{"compound": "gas-phase reaction GeCl2(NH2Me) → GeCl2 + MeNH2", "method": "CCSD(T)//PBE0-D3(BJ)", "remark": "not checked against measurements", "enthalpy of bond dissociation at 298 K [kJ mol⁻¹]": 102.0}
{"compound": "wz-ZnO:Na,B with 4.17% Na and 4.17% B as percentages of all cation sites", "system": "relaxed lattice parameters and positions (zero stress), one Zn₄₄Na₂B₂O₄₈ SQS, no configurational averaging", "method": "LDA", "remark": "the same calculation in HSE06 missed its lab check", "computed VBM–CBM gap (counting any defect levels) [eV]": 0.85}
{"compound": "YF₃ (010)", "system": "reaction Y* + 3 F* + Ga(NMe2)3(g) → Y vacancy + YF2(NMe2)(g) + GaF(NMe2)2(g) at a top Y atom (originally bonded to 8 F), periodic surface cell, 1.66 nm² in area", "method": "ωB97M-V//r²SCAN+rVV10", "remark": "r2SCAN+rVV10 missed its lab check on which materials etch", "net reaction energy per atom removed [eV]": 7.37}
{"compound": "N_Al in NiAl(100) (Al termination, depth 2.9 Å)", "system": "nitrogen relaxes away from the ideal site", "method": "BEEF-vdW on rescaled rev-vdW-DF2 geometries", "remark": "the same calculation in rev-vdW-DF2 missed its lab check on pure metals; the clean slab may be magnetic; run without spin, though it may be magnetic; a host atom moved far off its site; metastable, as a structure with a displaced host atom lies lower", "ΔE_sub (N from NH₃(g) − 3/2 H₂(g), Al to Al(s)) [eV]": 3.27}
{"compound": "clean Mo(110) surface", "system": "Mo(CO)6 adsorbed on a full inhibitor layer of 2,2,6,6-tetramethyl-3,5-heptanedione (enol) (bound by Hthd → C11H19O2* + ½ H2; 1.3 per nm²), less one molecule per cell,, 1.54 nm² of surface per supercell", "method": "r²SCAN+rVV10", "remark": "not checked against measurements; the adsorbed molecule has taken so much charge that it has all but reacted", "molecular adsorption energy, E(surface + molecule) − E(surface) − E(molecule) [eV]": -5.40}
{"compound": "*CH₂CCHCCH → *CH₂CCH + *CHC on the Al-terminated (100) facet of RuAl", "method": "rev-vdW-DF2", "remark": "not checked against measurements", "energy change of the surface reaction, each species adsorbed on its own [eV]": 0.59}
{"compound": "gaseous SiH2(SH)", "system": "name: dihydrido(sulfanyl)silicon", "method": "ωB97M-V//ωB97X-D3(BJ)", "weight of Si-centered 3p orbitals in the relaxed anion's excess-electron orbital [%]": 63, "weight of Si-centered 3s orbitals in the relaxed anion's excess-electron orbital [%]": 20, "weight of S-centered 3p orbitals in the relaxed anion's excess-electron orbital [%]": 8, "weight of H-centered 1s orbitals in the relaxed anion's excess-electron orbital [%]": 6, "root-mean-square orbital radius r_rms of the excess electron (relaxed anion) [Å]": 1.9}
{"compound": "AlCl3 adsorbed on TiN(111), with a full layer of O in the places of the next N, and H on one O in three", "system": "coverage 1.08 per nm², intact", "method": "vdW-DF2", "remark": "not checked against measurements; an idealized termination", "E(adsorbate/surface) − E(surface) − ½E(Al₂Cl₆) [eV]": -1.57}
{"compound": "Si₄₂C₁₀O₆₄ model of amorphous silicon oxycarbide containing 9 at.% carbon and no hydrogen", "system": "one CO molecule, at one cell's bottleneck, in a ring of 12 Si, 1 C and 11 O atoms, centred 2.84 Å from the nearest atom of the undisturbed glass, closest contact C to O 2.85 Å, at the transition state", "method": "r²SCAN+rVV10", "remark": "the glass is a bond-switching model; for the intact gas, which may also react with the glass", "highest harmonic frequency from the guest-only partial Hessian [1/cm]": 2170, "2nd largest harmonic wavenumber of the guest species with the host immobilized [1/cm]": 180, "guest harm. vib. freq. (3rd highest, glass fixed) [1/cm]": 130, "4th highest harmonic frequency of the guest (host atoms fixed) [1/cm]": 120, "5th highest harmonic frequency of the guest (host atoms fixed) [1/cm]": 80}
{"compound": "the reaction H2O* + I* → HI* + OH* on Ru(0001)", "method": "r²SCAN+rVV10//rev-vdW-DF2", "remark": "the same calculation in rev-vdW-DF2 missed its lab check; the top lies below the separated reactants or products", "activation energy relative to the separately adsorbed reactants [eV]": 1.93}
{"compound": "Pca2₁ ZrO₂ with 18.8% Ti on the cation sites", "system": "unstressed, one Zr₂₆Ti₆O₆₄ special quasi-random structure, single-domain, long axis labelled 1, positive 3 along the polarization relative to the fluorite parent phase", "method": "PBEsol", "remark": "not checked against measurements", "elastic stiffness C44 [GPa]": 70, "elastic stiffness C55 [GPa]": 54, "elastic stiffness C66 [GPa]": 104}
{"compound": "glassy phosphosilicate network of composition Si₃₂P₄O₇₄ with 0.125 P atoms per Si", "system": "reaction P=O + NH3 → P(NH2)-OH of one molecule with one P=O bond, at one 1.45 Å bond picked for a low transition state and for a low product, with the attacked P bonded to 4 O, and the double bond's O to 1 P", "method": "rev-vdW-DF2 on r²SCAN+rVV10 geometries", "remark": "the same calculation in r2SCAN+rVV10 missed its lab check on reaction energies; the glass is a bond-switching model", "net reaction energy E_rxn (reference: molecule in vacuum and empty glass matrix, negative values favorable) [eV]": 0.00}
{"compound": "reaction of adsorbed Zn(C₂H₅) with adsorbed IrCl₃ to form adsorbed Zn(C₂H₅)Cl and IrCl₂ on Ir(111)", "method": "harmonic transition-state theory on r²SCAN+rVV10//rev-vdW-DF2", "remark": "the same calculation in rev-vdW-DF2 missed its lab check on barriers", "base-10 logarithm of the per-site forward rate constant in s⁻¹ at 200 °C and unit coverages": 5.4, "base-10 logarithm of the per-site forward rate constant in s⁻¹ at 300 °C and unit coverages": 6.7, "base-10 logarithm of the per-site forward rate constant in s⁻¹ at 400 °C and unit coverages": 7.6}
{"compound": "Cu adatom on free-standing 1H-WS₂ monolayer with a WS_3 vacancy cut from the upper face, one W removed with three of its S neighbours", "method": "rev-vdW-DF2 on r²SCAN+rVV10 geometries", "remark": "not checked against measurements; leaving the opening costs more", "penetration barrier from above, relative to the landing site [eV]": 0.03, "permeation barrier through the sheet from the lower side, relative to the adsorption site where the atom lands [eV]": 0.00}
{"compound": "HfZrO4", "space_group": "Pc", "system": "In migration by the interstitial mechanism, an ordered alloy, path: the lowest for long-range travel along one line, charge +1", "method": "r²SCAN", "remark": "not checked against measurements", "migration barrier [eV]": 1.43}
{"compound": "AlH(CH₃)₂ adsorbed on the Al/Ir termination of IrAl(110)", "method": "detailed balance with unit sticking on r²SCAN+rVV10//rev-vdW-DF2", "remark": "the same calculation in rev-vdW-DF2 missed its lab check on binding energies; a bond is so stretched that an adsorbate may be little more than its pieces", "desorption rate constant at 200 °C, log10(k/s⁻¹)": -16.6, "desorption rate constant at 300 °C, log10(k/s⁻¹)": -10.8, "desorption rate constant at 400 °C, log10(k/s⁻¹)": -6.8}